At the r2SCAN+D3(BJ) level, a neutral Zr vacancy (site 1 of 2) in Hf3Zr2S3Se7 (space group P3m1) (45-atom cell) shows a mean radial shift ⟨Δr⟩ of the defect's first neighbours (negative if inward) of -0.128 Å and a largest displacement of a host atom of 0.135 Å.

According to PBE+D3(BJ), a sheet of VSnSSe3 (space group Cm) (1 layer) has an average distance from each atom to its closest neighbor of 2.471 Å, a separation of the outermost nuclei along the surface normal of 3.105 Å, an a of 3.483 Å and a b-axis length of 6.531 Å.

According to PW91, the point defect Pb_Ga (site 1 of 2) in AlGa₂N₃ (space group P6₃mc) (substituted fraction x = 1/12) has a net μ_spin per cell of 0.933 μ_B and a max. atomic spin moment ms of 0.124 μ_B.

According to PBE, the point defect Vac_Mg⁰ (site 3 of 3) in ordered Mg₀.₅Zn₀.₅Se (space group P3m1) (vs. pure elements, 36 atoms/cell) has a formation energy E_f of 4.88 eV.

At the PBEsol level, the ordered Hf₀.₅Zr₀.₅O₂ (010) surface (space group Pc) (d_slab = 5.2 Å) (remark: doubtful: the cells may differ in a second way, such as a distortion that only some of them made, so their differences needn't come from the stated change) shows an electron affinity χ of 3.39 eV.

At the rigid-ion Morse (force field) level, Sn₂ZnMg₃O₈ (space group Pm) shows an incompressibility of 140 GPa.

According to LDA, a sheet of Pb3SnI8 (space group P2/m) (2 layers) has an ionization potential of 6.20 eV.

According to r²SCAN, the point defect Pb_Te⁰ in CdPbTe₂ (space group R3̄m) (vs. pure elements, 28 atoms/cell) has a formation energy E_f of 1.87 eV.

At the LDA level, the point defect Bi_Se (next to 3 W) in WTaS₃Se (space group P3m1) (substituted fraction x = 1/6) shows a DOS near EF (about ±0.4 eV) of 0.474 states/eV per atom.

Experimentally, the (110) surface of GaAs (F-43m) has an electron affinity of 4.07 eV (single crystal, (110) face, photoelectric threshold minus gap). At the PBEsol level, the (110) facet of gallium monoarsenide (GaAs) (d_slab = 18.4 Å) shows an electron affinity χ of 3.98 eV.

At the PBEsol level, the Ti₂LaKO₆ (100) surface (space group I4̄2m) (d_slab = 10.9 Å) shows an ionization potential of 6.21 eV.

According to LDA, a (100) surface slab of tricopper silicide (Cu₃Si) (approx. thickness 7 Å, Ag instead of the outermost Cu) has a DOS near EF (about ±0.2 eV) of 0.337 states/eV per atom.

According to PBE, an ultrathin sheet of 1T-platinum(IV) selenide (space group P3̄m1) (4-layer) (remark: doubtful) has a work function φ of 4.77 eV.

According to SCAN, the point defect I_Te in ordered Mg₀.₇₅Zn₀.₂₅Te (space group P4̄3m) (substituted fraction x = 1/16) (remark: doubtful) has a net μ_spin per cell of 0.250 μ_B and a max. atomic spin moment ms of 0.048 μ_B.

At the PW91 level, the (110) facet of barium yttrium niobate (Ba₂YNbO₆) (space group Fm3̄m) (d_slab = 6.0 Å) shows an ionization potential of 4.71 eV.

According to PBE0@PBE, an ultrathin sheet of beta-gallium monosulfide (2-layer) has an electron affinity χ of 3.27 eV.